{"formula": "In3AlN4", "sg": "R3m", "xc": "r²SCAN+D3(BJ)", "volume [Å³ per atom]": 14.2}